Y₂Ge₂Bi in #127 | DFT-r2SCAN | theoretical energy gap 0.0 eV
Sr2YF8 in P-1 | DFT-HSE06 | theoretical energy gap 2.4 eV
Y6ZnSe2S3 in C2/m | DFT-HSE06 | theoretical energy gap 0.0 eV
NaLiSnF₆ in #163 | DFT-HSE06 | theoretical energy gap 7.9 eV
K₂RhBr₅ in #63 | DFT-HSE06 | theoretical energy gap 1.9 eV
AlTiNbO₆ in #102 | DFT-HSE06 | theoretical energy gap 3.5 eV
LiY₂TaO₆ in #146 | DFT-HSE06 | theoretical energy gap 6.2 eV
MnTi₃Sn₂(PO₄)₆ in #146 | DFT-HSE06 | theoretical energy gap 2.9 eV
Fr₂LiCoF₆ in #12 | r²SCAN+U | theoretical energy gap 2.5 eV
KCa₂MnCl₈ in #10 | r²SCAN+U+rVV10 | theoretical energy gap 1.0 eV
Th₂Os₂Si₂C in #12 | DFT-HSE06 | theoretical energy gap 0.0 eV
CuIrS₂ in #166 | DFT-HSE06 | theoretical energy gap 2.0 eV
Ba3CrO5 in I4/mcm | DFT-HSE06 | theoretical energy gap 3.2 eV
C₈H₁₄O₅ in #4 | DFT-HSE06 | theoretical energy gap 7.0 eV
Cd3In2Cl8 in C2/m | r²SCAN+rVV10 | theoretical energy gap 3.1 eV
Cs₂LiNpBr₆ in #225 | DFT-HSE06 | theoretical energy gap 3.7 eV
C₃₆H₂₆Cl₂N₂O₈ in #2 | DFT-HSE06 | theoretical energy gap 2.8 eV
Cs₂AgAsI₆ in #225 | DFT-HSE06 | theoretical energy gap 0.8 eV
La2CuSe4 in P21/m | DFT-HSE06 | theoretical energy gap 0.0 eV
Rb4SrF6 in R-3c | DFT-HSE06 | theoretical energy gap 7.9 eV
BaIn₂ThTe₄ in #10 | DFT-HSE06 | theoretical energy gap 0.4 eV
CaPdAl₃ in #11 | DFT-r2SCAN | theoretical energy gap 0.0 eV
(O₂)Sb(Cl₂)F₆ in #2 | DFT-HSE06 | theoretical energy gap 2.1 eV
MnNi14Al in P4/mmm | DFT-r2SCAN | theoretical energy gap 0.0 eV